{"formula": "gas-phase reaction TiH(OiPr)3 → Ti(OiPr)2 + iPrOH", "xc": "transition-state theory on CCSD(T)//PBE0-D3(BJ)", "remark": "not checked against measurements; the saddle lies below the separated products; the products need a change of spin", "log10 of the high-pressure-limit rate constant in s⁻¹ at 200 °C": -12.9, "log10 of the high-pressure-limit rate constant in s⁻¹ at 300 °C": -8.3, "log10 of the high-pressure-limit rate constant in s⁻¹ at 400 °C": -5.1}
{"formula": "4-atom Ti cluster on the bare (001) surface of tetragonal, β-Mo2N-type W2N", "case": "lowest form found, unreacted with the surface", "xc": "RPBE", "remark": "the same calculation in r2SCAN+rVV10 missed its lab check; rests on an intact structure that is metastable against reacting with the surface; the surface is metastable, as it has a lower form", "Eb/n relative to isolated adatoms (positive = attractive) [eV]": 0.48, "energy required to detach a single atom from the cluster onto the bare surface as an isolated adatom [eV]": 1.31, "formation energy per atom with respect to bulk metal [eV]": -0.03, "Eb/n relative to isolated gas-phase atoms (positive = bound) [eV]": 4.84, "energy cost of dividing into two surface-bound clusters with 2 and 2 atoms [eV]": 1.48}
{"formula": "TaN", "sg": "Fm-3m", "case": "randomly placed Si atoms on Ta sites, 5.8 per 100 lattice sites, or 12% of the Ta sites", "xc": "PBEsol", "remark": "the perfect host distorts too; part may come from the host's own distortion; many defects may have changed form on relaxing", "RMS atomic displacement from lattice sites [angstrom]": 0.25, "largest principal strain against the perfect crystal at equal volume (in any cell, uncertain by up to 2 points) [%]": 1.1}
{"formula": "Cu(100) + 3.9 I/nm² (adsorbed on the bare surface)", "case": "reaction 1/2 I2(g) → I(surface), 1.01 nm² cell", "xc": "r2SCAN+rVV10", "remark": "this method missed its lab check", "average ΔE of reaction over the coverage range from zero to the present coverage [eV]": -2.31, "mean energy of reaction for raising the coverage from 1.0 per nm² to this value [eV]": -2.33}